Calculated properties

TaHfW2N4 (Pmm2, No. 25), ordered Pmm2 structure with 22% unlike-atom pairs by rSCAN (remark: doubtful: it includes the strain energy of another functional's geometry) => energy measured from that of the Pmm2 ordering with an unlike-pair fraction of 44% 56.08 meV atom⁻¹